First-principles data

When C on Si's site near the interface of nitrided SiO2 on the polar faces of 4H-SiC (3.2 Å into the 4H-SiC from interface 1, the Si face, (0001), of 4H-SiC against nitrided SiO2) is calculated with HSE06 (remark: one site in one model; shallow levels aren't counted), the stable charge state at the VBM of 4H-SiC is 1 e and the stable charge state at the CBM of 4H-SiC is -1 e.